Simulation summary

compound	space group	case	functional	hole mass (harmonic mean over directions) [m_e]	energy relative to the unstrained cell [meV/atom]	mean in-plane stress, positive in tension [GPa]
PbF$_{2}$ (lead difluoride)	Fm$\bar{3}$m	+2.4% equibiaxial strain in (001)	DFT (PBE)	3.943	6.499	2.491